Simulation summary

DFT-r2SCAN predicts that InPd2Mg2 (Immm) has a real relative permittivity (n² − k²) at 633 nm of -6.3 and an imaginary permittivity ε″ at 633 nm of 6.8.

DFT-r2SCAN gives InPd2Y2 (P4/mbm) a real relative permittivity (n² − k²) at 633 nm of -2.3 and an imaginary permittivity ε″ at 633 nm of 14.

DFT-r2SCAN predicts that FeNp2N3 (Immm) has a real relative permittivity (n² − k²) at 633 nm of 2.7 and an imaginary permittivity ε″ at 633 nm of 8.9.

r2SCAN+rVV10 predicts that MgXe2 (P4/nmm) has a real relative permittivity (n² − k²) at 633 nm of -0.42 and an imaginary permittivity ε″ at 633 nm of 0.48.

DFT-r2SCAN predicts that Zn2PdCo (P4/mmm) has a real relative permittivity (n² − k²) at 633 nm of -4.5 and an imaginary permittivity ε″ at 633 nm of 14.

DFT-r2SCAN predicts that Y2LaCa (R3m) has a real relative permittivity (n² − k²) at 633 nm of -4.7 and an imaginary permittivity ε″ at 633 nm of 17.

r2SCAN+rVV10 predicts that SrBi2Cu2O4Te2 (I4/mmm) has a real relative permittivity (n² − k²) at 633 nm of 2.8 and an imaginary permittivity ε″ at 633 nm of 1.5.

DFT-r2SCAN predicts that InBiO4 (Cmmm) has a real relative permittivity (n² − k²) at 633 nm of 5.7 and an imaginary permittivity ε″ at 633 nm of 2.2.

DFT-r2SCAN gives GaRu4Y5 (P4/mmm) a real relative permittivity (n² − k²) at 633 nm of -1.6 and an imaginary permittivity ε″ at 633 nm of 12.

DFT-r2SCAN gives Al4Zn3CuLa2 (P-4m2) a real relative permittivity (n² − k²) at 633 nm of -0.24 and an imaginary permittivity ε″ at 633 nm of 23.

DFT-r2SCAN predicts that Zr2Rh3Al (P63/mmc) has a real relative permittivity (n² − k²) at 633 nm of -7.2 and an imaginary permittivity ε″ at 633 nm of 32.

DFT-r2SCAN predicts that ZrAg9 (C2/m) has a real relative permittivity (n² − k²) at 633 nm of -7.6 and an imaginary permittivity ε″ at 633 nm of 24.